DFT results

DFT-PBEsol gives AuAg7Ti4 in I4mm (remark: doubtful: the cell and its end members may not have kept one structure) an energy of mixing ΔE_mix (reference states: TiAg2 and TiAu2, both in space group P4/nmm) of 17.30 meV per atom.